rhombohedral Zr5C4N (space group R-3m) | DFT (r2SCAN) | 11 component of the elastic stiffness tensor in Voigt notation 474 GPa | 12 component of the elastic stiffness tensor in Voigt notation 114 GPa | 13 component of the elastic stiffness tensor in Voigt notation 119 GPa | 33 component of the elastic stiffness tensor in Voigt notation 463 GPa | 44 component of the elastic stiffness tensor in Voigt notation 181 GPa | 14 component of the elastic stiffness tensor in Voigt notation 2.6 GPa
FePt5 (space group P-62m) | DFT (r2SCAN) | resistivity–mean free path product along the worst axis 11.7 ×10⁻¹⁶ Ω m² | spin polarization P of the electric current 27 %
orthorhombic V3Rh3Pt2 (space group Pmmm) | DFT (r2SCAN) | maximum spin moment within an atomic sphere 1.40 μB
triclinic Bi25O38 (space group P1) | DFT (r2SCAN) | average QTAIM atomic volume of Bi 21.0 Å3 | average QTAIM atomic volume of O 14.9 Å3
tetragonal Ba2Ag2In (space group P4/mbm) | DFT (r2SCAN) | electron occupation of the 5p subshell per indium atom 2.8 | In 5p-band center vs. EF (occupied states) -1.12 eV
orthorhombic manganese sulfate (space group Pnma) | r2SCAN+U | magnitude of CQ(S) 1.54 MHz | highest zero-field quadrupole resonance frequency of the S nuclei 0.780 MHz
Sr3Al2Ge2 (space group C2/m) | DFT (r2SCAN) | calculated energy gap 0.00 eV
monoclinic NpI2Br (space group C2/m) | r2SCAN+rVV10 | in-plane hole effective mass 1.1 m₀ | DOS effective mass m*_DOS (holes) 1.1 m₀ | hole effective density of states (Nv) at room temperature 2.8e+19 per cm³ | energy separation to the next valence band of the same spin 0.10 eV | separation of the valence-band edges of the two spin channels 1.38 eV
orthorhombic Rh5Be7 (space group Immm) | DFT (r2SCAN) | ΔHf -0.64 eV/atom
La3FeAl3Ge2 (space group P-62m) | DFT (r2SCAN) | unscreened plasma frequency 0.64 eV | Fermi velocity vF (rms) 1.46 ×10⁵ m/s | interconnect figure of merit ρλ 205 ×10⁻¹⁶ Ω m² | plasma frequency along the direction where it is lowest 0.55 eV | highest plasma frequency ωp in any direction 0.79 eV | product of resistivity and electron mean free path along the most favourable axis 135 ×10⁻¹⁶ Ω m²
orthorhombic BaLu2S4 (space group Pnma) | DFT (r2SCAN) | hole mass along the a-axis 0.43 m₀ | c-axis hole effective mass 1.7 m₀ | effective hole mass parallel to b 2.2 m₀
tetragonal Dy2Ti3Si4 (space group P4_12_12) | DFT (r2SCAN) | average QTAIM atomic volume of Dy 16.3 Å3 | average QTAIM atomic volume of Ti 11.6 Å3 | average QTAIM atomic volume of Si 23.2 Å3